crystal  symmetry  system  method  remark  result
(100) tetragonal LaScIn surface  P4/nmm  9.4 Å thick  DFT (PBEsol)  -  calculated band gap 0.0 eV
(11-20) rhombohedral InGeTe2 surface  R-3m  8.5 Å thick  r2SCAN meta-GGA  -  work function 4.5 eV
ZrAu2Al  Fm-3m  Nb substituting for Zr, 1 in 8  r2SCAN+rVV10  -  density of states within about 0.4 eV of the Fermi level 0.386 states/eV per atom
orthorhombic Ni5AsTe2  Fmmm  -  r2SCAN+D3(BJ)  -  volume 16 Å³/atom
orthorhombic TaCl3Br  Immm  Se_Br, 1-in-8 replacement  r2SCAN+D3(BJ)  -  lattice constant a 6.913 Å; lattice constant b 8.131 Å; lattice constant c 9.285 Å; mean distance from the doped site to its 2 nearest neighbours 2.463 Å; change in volume per atom 0.155 %
(110) tetragonal Ru2NiAl3 surface  P4/mmm  6.3 Å thick  DFT (PBEsol)  -  calculated band gap 0.0 eV
(110) cubic calcium nitride hydride surface  Fd-3m  8.8 Å thick  HSE12s  doubtful: it includes the strain energy of another functional's geometry  surface energy 1.3 J/m2
orthorhombic iron(II) selenate  Pmn2_1  N_O (site 1 of 3), 6.25% N doping  HISS  not the ground state  calculated gap between filled and empty levels 3.336 eV; net spin moment of the cell 17 μB; largest spin moment on one atom 4.000 μB
tetragonal MoGaO4  I4_1/a  -  r2SCAN meta-GGA  -  net magnetic moment 0.2 μB/atom
tetragonal CoAl3  P4_2/mnm  -  OFR2  -  density of states within about 0.4 eV of the Fermi level 0.321 states/eV per atom
S  C2/c  -  PBEsol+D3(BJ)  -  mean electron effective mass 0.30 m_e
(10-10) rhombohedral MgSc2Hf surface  R-3m  9.2 Å thick  optPBE-vdW  -  calculated band gap 0.0 eV